First-principles data

AlPt intermetallic (R-3m, No. 166) was studied in DFT (PBEsol), where its N(E) within ~0.2 eV of EF equals 0.269 states/eV per atom and its mean Fermi velocity ⟨vF⟩ equals 9.693 10⁵ m/s.
the zirconium niobium vanadium silicide Zr2NbVSi4 (Pmmm, No. 47) was studied in PET-OMAD-S (machine-learned potential), where its ΔEf equals -0.4 eV/atom.
the lithium palladium hydride Li2PdH2 (I4/mmm, No. 139) was studied in rSCAN, where its N(E) within ~0.2 eV of EF equals 0.074 states/eV per atom.
InGa3Sb4 (P-43m) (-1.5% biaxial strain in the (111) plane) was studied in B3LYP (remark: doubtful: it includes the strain energy of another functional's geometry), where its E_strained − E_unstrained equals 10.04 meV per atom.
Within DFT (r2SCAN), ordered In0.5Ga0.5P (Pmn21, No. 31) (ε_biax = -0.75% in the (001) plane) is found to have an E_strained − E_unstrained of 0.949 meV per atom and an average in-plane normal stress (+ tensile, − compressive) of -0.900 GPa.
Within DFT (PBEsol), the beryllium yttrium niobium silicide Be2YNbSi2 (P-3m1, No. 164) (ε_biax = -1% in the (0001) plane) is found to have a cell volume per atom of 14 Å3/atom.
ScGaN2 (P3m1) (+3% biaxial strain in the (11-20) plane) was studied in WC, where its me* equals 0.21 m_0.
the lead carbide Pb2C (Imm2, No. 44) (4 GPa) was studied in DFT (PBEsol), where its a equals 3.636 Å, its ρ_calc equals 10.38 g/cm³, its average nearest-neighbor distance equals 2.388 Å and its average C-site bond length (4 nearest neighbors) equals 2.281 Å.
Within DFT (PBEsol), ZrTiO4 (Pmma) (-1.5% biaxial strain in the (001) plane) is found to have a longest Zr–neighbour distance in the first coordination sphere of 2.198 Å and a strain component in the direction normal to (001) of 2.061 %.
PdCrO2 delafossite was studied in DFT (PBE) (remark: not the ground state; doubtful), where its N(E) within ~0.2 eV of EF equals 0.327 states/eV per atom and its spin polarization around the Fermi energy equals 20.57 %.
the tin lead selenide SnPbSe2 (P4/mmm, No. 123) was studied in DFT (PBE), where its ρ_calc equals 6.961 g/cm³, its average nearest-neighbor distance equals 3.067 Å, its a equals 4.338 Å, its lattice parameter c equals 6.135 Å and its average Sn-site bond length (6 nearest neighbors) equals 3.067 Å.
Within DFT (PBEsol), Ba2Ti2Fe2As4O (I4/mmm, No. 139) (+2.25% shear deformation between [001] and [110]) is found to have a N(E) within ~0.4 eV of EF of 0.659 states/eV per atom, an E_strained − E_unstrained of 1.363 meV per atom and a shearing stress (τ) of 1.015 GPa.
ordered Si0.5Ge0.5 (P3m1, No. 156) (ε_biax = +3% in the (0001) plane) was studied in Tersoff (force field), where its cell volume per atom equals 22 Å3/atom.
Within DFT (PBE), SnSiGe2 (I-42d) is found to have an a of 5.907 Å, a lattice parameter c of 11.72 Å, a ρ_calc of 4.745 g/cm³, an average nearest-neighbor distance of 2.499 Å, a minimum distance from Ge to its nearest neighbors of 2.442 Å and a longest Ge–neighbour distance in the first coordination sphere of 2.669 Å.
Within AM05, HfSiC2 (P3m1, No. 156) (uniaxial strain ∥ [0001]: +1%) is found to have a me* of 0.35 m_0.
Within DFT (PBE), In3Al4P5As2 (Cm, No. 8) (+2.4% shear deformation between [001] and [010]) is found to have an E_strained − E_unstrained of 1.955 meV per atom and a shearing stress (τ) of 1.099 GPa.